Q: What does r²SCAN+SOC give for Mg replacing Sc in Ru2BiScO6 in R3 (1 in every 4 substituted) (remark: doubtful: the average over energy may be far from the value at the Fermi level itself, and can even change the other way)?
A: The density of states N(E) averaged over approximately E_F ± 0.4 eV is 0.661 states/eV per atom.

Task: estimate the r²SCAN+rVV10 result for a neutral Se vacancy defect (site 1 of 5) in a sheet of Ga5InTeSe5 (36-atom simulation cell) (remark: doubtful).
Answer: E_vac − E_VBM 5.58 eV